Calculated properties

We ran RPBE on rescaled r2SCAN geometries on N trapped at a vacancy in V (Im-3m) (vacancies in equilibrium, under 1 bar each of NH3 and H2, if no compound forms) (remark: not checked against measurements; run without spin, though r2SCAN would give the crystal moments; a site further from the vacancy may bind it more) and found that its base-10 logarithm of the solid solubility of nitrogen at 100 °C in atoms per matrix atom is -4.6.
When the gas-phase DEA channel SnCl<sub>2</sub>(OH) + e⁻ → SnCl<sub>2</sub>⁻ + OH is calculated with CCSD(T)//ωB97X-D3(BJ) (remark: not checked against measurements), the thermodynamic energy threshold E<sub>thr</sub> at 0 K is 0.26 eV.
We ran LAK + Boltzmann transport with a constant mean free path on C15 CaPt<sub>2</sub> (r2SCAN-optimized geometry) (remark: the same calculation in r2SCAN missed its lab check; the mean Hall coefficient's sign depends on the scattering that is assumed) and found that its weak-field ordinary Hall coefficient at 295 K is -0.534 ×10⁻¹⁰ m³/C.
We ran a mean-field microkinetic model on optB88-vdW//rev-vdW-DF2 (worse than guessing on published processes) on the AB-type thermal ALD process for Ir on Ir(211) (A = Ir(C2H4)2Cp, B = HCOOH) (doses: 10 Pa for 2 s then 100 Pa for 10 s, with 5 s purges) (remark: this model missed its lab check; every site acts as a step edge in the model; the precursor already loosens a ligand as it lands; the model has no sink for the precursor's carbon, so any that stays limits growth; no growth of Ir, with solid C favoured; that may be false, as this functional puts deposition too far uphill; a gap in growth may be false, as a full layer can jam in the model) and found that its net Ir GPC at 300 °C is 0.00 atoms/nm².
We ran HSE06 hybrid DFT on the F_O defect in a-In-Ga-Zn-O with a cation ratio of In:Ga:Zn = 1:1:4 (O site, d(O–Ga) = 1.84, 1.88 Å and d(O–Zn) = 2.02, 2.25 Å in the defect-free cell, E<sub>F</sub> = E<sub>CBM</sub>, chemical potentials from ½F<sub>2</sub> and ½O<sub>2</sub>) (remark: a learned potential made the glass; not checked against measurements; one site in one model; includes a lasting rearrangement of the glass) and found that its E^f (q = +1) is -0.90 eV and its E^f (q = -1) is 0.87 eV.
When the process SiFClBr(g) + e⁻ → SiClBr(g) + F⁺(g) + 2e⁻ is calculated with CCSD(T)//ωB97X-D3(BJ) (remark: not checked against measurements), the thermodynamic energy threshold E<sub>thr</sub> at 0 K is 21.96 eV.
When an ordered monolayer of the alcohol C8H18O (R-OH → RO* + ½ H2, R = octyl) on (0001) face of bare ruthenium is calculated with optB88-vdW on rev-vdW-DF2 geometries (remark: not checked against measurements; a small difference, which magnifies errors), the differential reaction energy per molecule from 3.97 to 4.54 molecules/nm² (negative = favorable) is -2.0 eV and the differential reaction energy per molecule from 4.54 to 5.29 molecules/nm² (negative = favorable) is -1.4 eV.
When a free-standing (011) film of 10 cation layers cut from monoclinic (P21/c) ZrO2 (bare) is calculated with r2SCAN+rVV10 (remark: not checked against measurements), the ⟨M–O⟩ bond length of 2-coordinated surface O atoms is 1.98 Å, the mean net Bader charge of surface O coordinated to 2 metal atoms is -1.21 e, the ⟨M–O⟩ bond length of 3-coordinated surface O atoms is 2.14 Å and the mean net Bader charge of surface O coordinated to 3 metal atoms is -1.33 e.
We ran HSE06 band edges on the r2SCAN+rVV10 line-up on a short-circuited capacitor of tetragonal P4mm KNbO<sub>3</sub>(001) with TiN(001) electrodes (17 cation planes thick, ending in NbO2, rock-salt TiN strained to fit the film, abrupt single-domain model) (remark: this method missed its lab check; the electrode is strained by up to 6.0%; sensitive to the k-mesh; carriers spilled into the film in r2SCAN+rVV10, so barriers and fields reflect a pinned band edge, not the interface) and found that its electron barrier Φ<sub>e</sub> at the interface with negative bound polarization charge is -0.12 eV, its electron barrier height for polarization directed toward the interface is -0.15 eV, its hole barrier height for polarization directed away from the interface is 3.03 eV and its hole Schottky barrier height with polarization pointing toward the interface is 3.06 eV.
When the third transition state in the aqueous cleavage of the Si-O bond of Si(OSiH3)3-OSiH3 (a cluster model of SiO2) by HF with H3O⁺ (3 further explicit waters, etchant at 1 mol/L, its parts already together, associative path; at this point: Si-O breaks) is calculated with B3LYP-D4/C-PCM, the Si–O distance to the leaving group is 2.220 Å and the imaginary frequency (absolute value) is 89 cm⁻¹.
When regular network O atom close to the interface of amorphous Al<sub>2</sub>O<sub>3</sub> on amorphous InGa<sub>3</sub>Zn<sub>2</sub>O<sub>8</sub> (3.1 Å into the amorphous Al2O3 from interface 2, total charge +1, reaction: O-H → H on another O, sought towards the channel's middle) is calculated with r2SCAN meta-GGA (remark: one path at one site in one model; only H's modes are counted; not checked against measurements), the ZPE(TS) − ZPE(initial state), H isotope is -0.150 eV, the ZPE correction to the forward barrier (D) is -0.106 eV, the change in reverse barrier height due to zero-point energy, H case is -0.137 eV, the zero-point shift of the backward barrier, ²H is -0.097 eV, the ZPE correction to the reaction energy (H) is -0.013 eV and the reaction ZPE change, products minus reactants, with D is -0.009 eV.
When a C atom (bonded to 2 H and 2 C) of intact adsorbed (2,4-dimethylpentadienyl)(ethylcyclopentadienyl)ruthenium on clean (110) surface of tungsten (adsorbate coverage of 0.88 per nm²) is calculated with r2SCAN ΔSCF on r2SCAN+rVV10 geometries (remark: its lab check passed, but had no case like this; partly dissociated, with a bond stretched by over 18%), the C 1s XPS peak position on a Fermi-referenced binding-energy scale calibrated with one measured line is 285.06 eV.